DFT results

At the B3LYP-D4/C-PCM with no outer waters level, [WF4(OH)2]²⁻(aq) (octahedral, S = 1) shows a highest harmonic wavenumber of 3747 cm-1.
According to r²SCAN + T-matrix and Boltzmann transport, strontium replacing zinc in ZnInGaO4 in R3m, No. 160 (ordered structure, neutral defects, concentration 1 × 10²⁰ cm⁻³, directionally averaged) (remark: this method missed its lab check; the real, disordered material conducts heat much less well; probably a little high, from the phonon mesh) has a reduction of the lattice thermal conductivity at 300 K of 35 % and an added thermal resistivity at 300 K of 22 m K/kW.
At the HSE06 hybrid DFT level, titanium replacing hafnium complexed with carbon replacing oxygen in ordered Hf0.5Zr0.5O2 in Pc, No. 7 (polar orthorhombic phase, Hf and Zr in alternate (001) planes, charge +1, spin 1/2, on the O site with 2 Hf and 1 Zr at a mean 2.11 Å, about C1 symmetry, nucleus: C with 1 O at 1.38 Å, 1 Ti at 2.02 Å, 1 Hf at 2.29 Å and 2 Zr at 2.59 to 2.94 Å, part of the defect and with the most spin) (remark: this charge is never the stable one) shows an isotropic ¹³C hyperfine coupling a of 39.0 MHz, an axial ¹³C hyperfine coupling b (A∥ = a + 2b) of 54.0 MHz, a net spin on the atom (in its Voronoi cell) of 0.612 electrons, a net s spin on the atom (in its PAW sphere) of 0.016 electrons and a net p spin on the atom (in its PAW sphere) of 0.300 electrons.
At the TASK level, a Ga vacancy near the interface of SiO2 on GaN(1-100) (6.3 Å into the GaN from interface 1, at a site bonded to 4 N) (remark: one site in one model; the same calculation in HSE06 missed its lab check) shows an effective correlation energy U (charge -1) of 0.41 eV and an effective correlation energy U (charge -2) of 0.52 eV.
At the r²SCAN on HSE06 geometries level, an aluminum-site vacancy complexed with silicon replacing aluminum in 2H-AlN (charge +1, spin 3/2, about C1 symmetry, nucleus: Si with 4 N at 1.70 to 1.79 Å, part of the defect, 5.02 Å from the atom with the most spin) (remark: the ground state is unsure; the isotropic part lacks core polarization) shows an isotropic ²⁹Si hyperfine coupling a of 3.42 MHz and an axial ²⁹Si hyperfine coupling b (A∥ = a + 2b) of -0.16 MHz.
According to HSE06 on r²SCAN+rVV10 geometries, monolayer NbOBr2 (NbOI2 type) (strain: -1% biaxial, structure: nonpolar, lattice: as in the polar phase) (remark: not checked against measurements) has an energy relative to the polar form of 18.41 meV per 8-atom cell.
According to ωB97M-V/SMD//B3LYP-D4, the second transition state in the aqueous cleavage of the Si-O bond of Si(CF3)(OH)2-OSiH3 (a cluster model of a low-k film or a silane's monolayer) by HF (3 further explicit waters, etchant at 1 mol/L, associative path; at this point: H transfer) has a Si-O Wiberg bond order (bond to the leaving group) of 0.42, an intrinsic atomic orbital charge on the central Si of 1.79 e and an intrinsic atomic orbital charge on the leaving O of -0.90 e.
At the RPBE on r²SCAN geometries level, rhenium diffusing by the vacancy mechanism in NbAl3 in I4/mmm, No. 139 (initial configuration Re on Al site plus V(Al), ground-state pair has Re shifted to the Nb site) (remark: the same calculation in r2SCAN missed its lab check; an upper bound) shows an activation energy of diffusion at a fixed vacancy concentration of 0.76 eV.
At the HISS level, Sn substituting for Zn near the a-Al2O3/a-InGaZn4O7 interface (d = 1.4 Å from interface 2 into a-InGaZn4O7, local coordination 4 × O) (remark: one site in one model; a metastable level in HSE06; the glass itself may hold the carrier; includes a wider rearrangement of the stack; not converged with the cell's size; the same calculation in HSE06 missed its lab check) shows a transition level above valence band of amorphous InGaZn4O7 (+2/+1) of 3.40 eV.
At the RPBE on r²SCAN geometries level, gold replacing silicon in ZrSi2 in Cmcm, No. 63 (most stable of the symmetry-inequivalent sites) (remark: not checked against measurements) shows a solution energy (against bulk Au and bulk Si) of -0.11 eV.
According to ωB97M-V/SMD//B3LYP-D4, the aqueous reaction in which H2SO5 oxidizes the germanium cluster model Ge(GeH3)3-H at its Ge–H bond (3 additional explicit water molecules, 1 M preassociated etchant, single-step oxidation) (remark: this method missed its lab check; B3LYP-D4 and ωB97M-V disagree, so the saddle may be misplaced; probably too high, as this functional overestimates saddles with a long O-O bond; ωB97M-V's barriers for Ge and SiGe are far above those from measured etch rates) has a Gibbs energy barrier at 25 °C (largest rise from the reactants or any minimum reached first) of 114.9 kJ/mol and a log10 of the Eyring rate per bond in s⁻¹ (25 °C, 1 mol/L of preassociated etchant) of -7.3.
At the LC-ωPBE-D3(BJ)/SMD//B3LYP-D4 level, the aqueous cleavage of the Si-O bond of Si(OH)3-OH by F⁻ (2 further explicit waters, etchant at 1 mol/L, associative path) (remark: this method missed its lab check) shows a Gibbs energy barrier at 25 °C (largest rise from the reactants or any minimum reached first) of 71.7 kJ/mol and a log10 of the Eyring rate per bond in s⁻¹ (25 °C, 1 mol/L of etchant) of 0.2.
At the r²SCAN+rVV10 level, the etch step (*N)2(*NH)Si(OH) + HF(g) + H2O(g) → (*N)2(*NH)SiF + H2O(g) + H2O(g) (HF replacing OH, with H2O as the proton's relay) on β-Si3N4(0001) with 6.0 OH and 6.0 NH per nm² (1.50 nm² cell) (remark: the surface is metastable, as it has a lower form) shows a length of the new Si-F bond in the product of 1.60 Å.
At the transition-state theory on RPBE//r²SCAN+rVV10 level, the reaction PH3(g) → PH2* + H* (dissociative adsorption; PH2 goes to the Ga atom and H to the As atom) at two bonded surface atoms (bare Ga and bare As) on +1.5% biaxially strained clean GaAs(110) (1.39 nm² slab cell) (remark: r2SCAN+rVV10 missed its lab check on barriers) shows a log10 of the rate of crossing the barrier in s⁻¹ (from the gas at 1 Torr, per free site, 400 °C) of -5.8, a log10 of the rate of crossing the barrier in s⁻¹ (from the gas at 1 Torr, per free site, 550 °C) of -4.3 and a log10 of the rate of crossing the barrier in s⁻¹ (from the gas at 1 Torr, per free site, 700 °C) of -3.2.
At the HSE06 hybrid DFT level, germanium replacing aluminum complexed with calcium replacing aluminum in alpha-Al2O3 in R-3c, No. 167 (charge +1, spin 1/2, about C1 symmetry, nucleus: O with 4 Al at 1.84 to 1.98 Å, 2.8 Å from the atom with the most spin) shows a principal ¹⁷O hyperfine value (smallest in size) of 0.78 MHz, a principal ¹⁷O hyperfine value (middle in size) of 0.82 MHz, a principal ¹⁷O hyperfine value (largest in size) of -11.8 MHz and a core-polarization part of the isotropic ¹⁷O hyperfine coupling of 3.30 MHz.
According to r²SCAN molecular dynamics, the recoil ejection of HfF from the surface of initially bare monoclinic HfO2(-111), then modified (O replaced by 2 F: 3.1 per nm²) (kick along the outward normal to the group HfF as a whole with ligands that it shared with its neighbours, which has 4 Hf-O, 2 Hf-F and 1 F-Hf bonds to the surface and whose Hf lies 1.78 Å below the highest atom, 1.31 nm² cell at 0 K, one trajectory after a recoil of 16.55 eV) (remark: may be off, as the trajectory didn't conserve energy well) has a gain in potential energy (at 14.38 fs) of 2.07 eV, a gain in potential energy (at 26.82 fs) of 4.28 eV, a gain in potential energy (at 43.66 fs) of 6.87 eV, a gain in potential energy (at 63.08 fs) of 8.50 eV, a gain in potential energy (at 88.12 fs) of 8.98 eV and a gain in potential energy (at 116.91 fs) of 9.92 eV.